Computed values

Formula & Case & Theory & Remark & Defect-induced shift of the same atom's O K-edge onset [eV] & O K-edge NEXAFS centroid shift referenced to the same atom without the defect [eV] \\
\hline
amorphous In-Ga-Zn oxide (In:Ga:Zn = 1:4:1) & O atom (neighbours Ga at 1.89 Å (which has 4 O), Ga at 1.96 Å (4 O), Ga at 1.98 Å (4 O), Zn at 2.19 Å (4 O); 3.83 Å from the defect) at an O vacancy (charge +2; the missing O was bonded to 3 Ga; nearest metals Ga at 2.4 Å, Ga at 2.8 Å, Ga at 2.9 Å, Ga at 3.2 Å and Ga at 3.3 Å) & r²SCAN with half a core hole & such values missed their lab check; a learned potential made the glass; includes a lasting rearrangement of the glass & -0.03 & -0.27 \\
non-crystalline Ga-Zn oxide of metal composition Ga:Zn = 2:1 & O atom (neighbours Ga at 1.87 Å (which has 4 O), Ga at 1.87 Å (4 O), Ga at 2.07 Å (3 O); 3.14 Å from the defect) at an O vacancy (charge 0; the missing O was bonded to 3 Ga; nearest metals Ga at 1.4 Å, Ga at 1.5 Å, Ga at 2.8 Å, Ga at 3.4 Å and Ga at 3.6 Å) & LAK with a full core hole on r²SCAN geometries & such values missed their lab check; a learned potential made the glass; includes a lasting rearrangement of the glass & -0.72 & -0.04 \\
amorphous In-Zn oxide (In:Zn = 2:1) & O atom (neighbours In at 2.10 Å (which has 5 O), In at 2.11 Å (3 O), In at 2.29 Å (6 O); 2.41 Å from the defect) at an O vacancy (charge 0; the missing O was bonded to 4 In; nearest metals In at 1.7 Å, In at 2.4 Å, In at 2.5 Å, In at 2.8 Å and Zn at 3.7 Å) & r²SCAN with half a core hole & such values missed their lab check; a learned potential made the glass; includes a lasting rearrangement of the glass & -1.37 & -0.24 \\
In₂O₃ in the amorphous phase & O atom (neighbours In at 2.08 Å (which has 5 O), In at 2.20 Å (6 O), In at 2.29 Å (5 O), In at 2.45 Å (6 O); 2.32 Å from the defect) at an O vacancy (charge +2; the missing O was bonded to 4 In; nearest metals In at 2.5 Å, In at 2.5 Å, In at 2.5 Å, In at 2.7 Å and In at 3.5 Å) & LAK with a full core hole on r²SCAN geometries & such values missed their lab check; a learned potential made the glass & -0.85 & -0.37 \\
melt-quenched amorphous InGaZnO₄ (quench rate 3 K/ps) & O atom (of a hydroxyl; neighbours Zn at 2.02 Å (which has 4 O), In at 2.15 Å (6 O), In at 2.46 Å (6 O); H at 0.969 Å; 0.97 Å from the defect) at interstitial H (charge +1; as a hydroxyl; nearest metals Zn at 2.4 Å, In at 2.6 Å, In at 2.7 Å, In at 2.8 Å and In at 2.8 Å) & LAK with a full core hole on r²SCAN geometries & such values missed their lab check; a learned potential made the glass & 2.01 & 1.19 \\
non-crystalline Ga-Zn oxide of metal composition Ga:Zn = 1:1 & O atom (neighbours Ga at 1.93 Å (which has 5 O), Ga at 1.95 Å (4 O), Zn at 2.01 Å (4 O), Zn at 2.22 Å (4 O); 2.64 Å from the defect) at an O vacancy (charge 0; the missing O was bonded to 1 Ga and 3 Zn; nearest metals Zn at 1.4 Å, Zn at 1.8 Å, Zn at 2.1 Å, Ga at 2.2 Å and Ga at 3.5 Å) & LAK with a full core hole on r²SCAN geometries & such values missed their lab check; a learned potential made the glass & -0.19 & -0.04 \\
non-crystalline In-Zn oxide of metal composition In:Zn = 1:2 & O atom (of a hydroxyl; neighbours Zn at 2.05 Å (which has 4 O), Zn at 2.23 Å (4 O), In at 2.29 Å (6 O), Zn at 2.44 Å (5 O); H at 0.972 Å; 0.97 Å from the defect) at interstitial H (charge +1; as a hydroxyl; nearest metals Zn at 2.4 Å, Zn at 2.6 Å, Zn at 2.6 Å, In at 2.7 Å and Zn at 2.8 Å) & LAK with a full core hole on r²SCAN geometries & such values missed their lab check; a learned potential made the glass & 2.04 & 0.81 \\
amorphous mixed oxide of indium, gallium and zinc in the atomic proportions 1:3:2 & O atom (neighbours Ga at 1.87 Å (which has 4 O), Zn at 2.13 Å (5 O), Ga at 2.19 Å (5 O), In at 2.26 Å (6 O); 2.6 Å from the defect) at an O vacancy (charge +2; the missing O was bonded to 1 In and 2 Ga; nearest metals In at 2.2 Å, Ga at 2.4 Å, Ga at 2.8 Å, Ga at 2.9 Å and Zn at 3.0 Å) & LAK with a full core hole on r²SCAN geometries & such values missed their lab check; a learned potential made the glass & 0.10 & -0.26 \\
amorphous mixed oxide of indium, gallium and zinc in the atomic proportions 2:1:3 & O atom (neighbours Ga at 1.93 Å (which has 4 O), In at 2.08 Å (5 O), In at 2.23 Å (6 O); 1.95 Å from the defect) at an O vacancy (charge +2; the missing O was bonded to 3 In and 1 Zn; nearest metals In at 2.1 Å, In at 2.4 Å, In at 2.7 Å, Zn at 2.8 Å and Zn at 3.4 Å) & r²SCAN with a full core hole & such values missed their lab check; a learned potential made the glass; includes a lasting rearrangement of the glass & -0.87 & -0.13 \\
amorphous In-Ga-Zn oxide (In:Ga:Zn = 2:3:1) & O atom (neighbours Ga at 1.89 Å (which has 4 O), Zn at 2.02 Å (4 O), Zn at 2.04 Å (4 O), In at 2.13 Å (5 O); 2.64 Å from the defect) at an O vacancy (charge +2; the missing O was bonded to 2 In and 2 Ga; nearest metals Ga at 2.2 Å, In at 2.4 Å, In at 2.5 Å, Ga at 3.0 Å and Ga at 3.3 Å) & r²SCAN with a full core hole & such values missed their lab check; a learned potential made the glass & -0.32 & -0.12 \\